Q: What does LAK on r2SCAN geometries give for an In atom (bonded to 6 O at 2.03 to 2.54 Å) in amorphous In-Ga-Zn oxide (In:Ga:Zn = 3:2:1) (defect-free, quenched sample 7) (remark: such values missed their lab check, which had only other elements; a learned potential made the glass; the sign means little, as η is near 1)?
A: The ¹¹⁵In C_Q is 177 MHz.

Task: estimate the hybrid DFT (HSE06) result for interstitial Pt in Mg3CdTe4 in P-43m (an ordered alloy) (remark: a lower state may be missing; this method missed its lab check on levels).
Answer: emission linewidth at room temperature for electron capture by the +1 charge state 0.35 eV

Task: estimate the r2SCAN+rVV10 result for a Sb atom (in C2H6NSb; bonded to N, and to 2 O of the surface) of the adsorbed product of the step O-H* + O-Sb(NMe2)2* → (O)2Sb(NMe2)* + HNMe2 (earlier: Sb(NMe2)3 binds at O-H and loses NMe2 as HNMe2) on OH-terminated amorphous SiO₂ (4.1 OH nm⁻²) (adsorption density 0.69 nm⁻²) (remark: one small patch, and a learned potential made the glass; the surface is metastable, as it has a lower form; the product may have lower forms).
Answer: d_Sb-N 1.98 Å, distance from Sb to the nearest surface O atom 1.97 Å, length of the longest bond from antimony to surface oxygen 2.03 Å and height relative to the topmost heavy atom of the surface before adsorption 0.3 Å

Q: What does r2SCAN+rVV10 give for a bilayer of GaSe-type Ga2SSe (S-Ga-Ga-Se from the bottom) on HfS2 sliding from AbC AbbA to AbC BccB stacking (sites lettered from the bottom, anions in capitals, strained to a common lattice) (remark: not checked against measurements)?
A: The a is 3.646 Å, the biaxial strain in the HfS₂ layer is 0.52 %, the biaxial strain of the GaSe-type Ga2SSe (S-Ga-Ga-Se from the bottom) layer is -0.50 %, the magnitude of the electrostatic potential step across a lone GaSe-type Ga2SSe layer on this lattice is 0.215 V, the change in the electrostatic potential rise from the vacuum below to the vacuum above is -7.5 mV and the switchable vertical polarization in 2D (half the absolute difference in areal dipole density between the two states) is 0.033 pC/m.